DFT results

formula & space group & functional & crystallographic density Dx [g/cc] & E_compound − E_competing phases [meV per atom] & DOS(EF) [per eV per atom] \\
\hline
tetragonal Rh1 Si3 Sm1 & I4mm & r2SCAN meta-GGA & 6.50 & -12 & 0.31 \\